Simulation summary

[rev-vdW-DF2] clean (100) facet of MgO, ordered monolayer of the carboxylic acid C5H10O2 (R-COOH → RCOO* + H*, R = butyl, H* on a surface anion), 3.79 molecules/nm², 1 per cell (remark: this kind of calculation missed its lab check): z_max(molecules) − z_max(uncoated surface), excluding H atoms = 5.6 angstrom
[rev-vdW-DF2] bare RuAl(110), ordered monolayer of the sulfonic acid C8H18O3S (R-SO3H → RSO3* + ½ H2, R = octyl), 3.99 molecules per nm², 1 per cell (remark: this kind of calculation missed its lab check; r2SCAN+rVV10's magnetism here may be an artefact): z_max(molecules) − z_max(uncoated surface), excluding H atoms = 11.0 angstrom
[rev-vdW-DF2] bare Ir(111), ordered monolayer of the phosphonic acid C6H7O3P (R-PO(OH)2 → RPO3H* + ½ H2, R = phenyl), 5.24 molecules per nm², 2 per cell (remark: this kind of calculation missed its lab check): z_max(molecules) − z_max(uncoated surface), excluding H atoms = 7.3 angstrom
[rev-vdW-DF2] (111) face of bare silver, ordered monolayer of the phosphonic acid C12H11O3P (R-PO(OH)2 → RPO3H* + ½ H2, R = biphenyl-4-yl), 3.47 molecules/nm², 1 per cell (remark: this kind of calculation missed its lab check): z_max(molecules) − z_max(uncoated surface), excluding H atoms = 10.3 angstrom
[rev-vdW-DF2] clean (10-10) facet of GaN, ordered monolayer of the amine C18H39N (R-NH2 → RNH2*, R = octadecyl), 4.06 molecules/nm², 2 per cell (remark: this kind of calculation missed its lab check; protons moved, so the layer isn't quite the equation's product): z_max(molecules) − z_max(uncoated surface), excluding H atoms = 17.7 angstrom
[rev-vdW-DF2] (110) face of bare tantalum, ordered monolayer of the sulfonic acid C10H5F17O3S (R-SO3H → RSO3* + ½ H2, R = 1H,1H,2H,2H-perfluorodecyl), 2.61 molecules/nm², 1 per cell (remark: this kind of calculation missed its lab check): z_max(molecules) − z_max(uncoated surface), excluding H atoms = 12.9 angstrom
[rev-vdW-DF2] clean (100) facet of TiN, ordered monolayer of the carboxylic acid C12H24O3 (R-COOH → RCOO* + ½ H2, R = 11-hydroxyundecyl), 3.2 molecules/nm², 2 per cell (remark: this kind of calculation missed its lab check): z_max(molecules) − z_max(uncoated surface), excluding H atoms = 11.2 angstrom
[rev-vdW-DF2] bare wurtzite ZnO(10-10), ordered monolayer of the thiol C11H22S (R-SH → RS* + H*, R = undec-10-enyl, H* on a surface anion), 4.47 molecules per nm², 3 per cell (remark: this kind of calculation missed its lab check): z_max(molecules) − z_max(uncoated surface), excluding H atoms = 13.2 angstrom
[rev-vdW-DF2] (111) face of bare aluminum, ordered monolayer of the phosphonic acid C12H27O3P (R-PO(OH)2 → RPO3* + H2, R = dodecyl), 4.84 molecules/nm², 1 per cell (remark: this kind of calculation missed its lab check; the molecules pull a cation off the surface, and may etch it): z_max(molecules) − z_max(uncoated surface), excluding H atoms = 16.5 angstrom
[rev-vdW-DF2] bare tetragonal SrTiO3(001), SrO-ended, ordered monolayer of the carboxylic acid C7H6O2 (R-COOH → RCOO* + H*, R = phenyl, H* on a surface anion), 2.2 molecules/nm², 2 per cell (remark: this kind of calculation missed its lab check): z_max(molecules) − z_max(uncoated surface), excluding H atoms = 4.4 angstrom
[rev-vdW-DF2] (111) face of bare gold, ordered monolayer of the amine C6H7N (R-NH2 → RNH2*, R = phenyl), 4.58 molecules/nm², 2 per cell (remark: this kind of calculation missed its lab check; without the herringbone reconstruction; no molecule is bonded to the surface): z_max(molecules) − z_max(uncoated surface), excluding H atoms = 6.7 angstrom
[rev-vdW-DF2] (111) face of bare nickel, ordered monolayer of the sulfonic acid C12H26O3S (R-SO3H → RSO3* + ½ H2, R = dodecyl), 3.21 molecules/nm², 1 per cell (remark: this kind of calculation missed its lab check): z_max(molecules) − z_max(uncoated surface), excluding H atoms = 11.5 angstrom
[rev-vdW-DF2] OH-terminated 4H-SiC(0001), one OH per outermost Si atom, ordered monolayer of the silanetriol C11H26O3Si (O-H* + R-Si(OH)3 → O-Si(OH)2R* + H2O, R = undecyl), 4.88 molecules/nm², 2 per cell (remark: this kind of calculation missed its lab check; on the hexagonally stacked one of this polytype's two terraces; the silanes aren't cross-linked): z_max(molecules) − z_max(uncoated surface), excluding H atoms = 13.8 angstrom
[rev-vdW-DF2] bare Pt(111), ordered monolayer of the alkyne C6H10 (R-C≡CH → RCC* + ½ H2, R = butyl), 4.28 molecules per nm², 2 per cell (remark: this kind of calculation missed its lab check; includes a rearrangement of the surface): z_max(molecules) − z_max(uncoated surface), excluding H atoms = 6.3 angstrom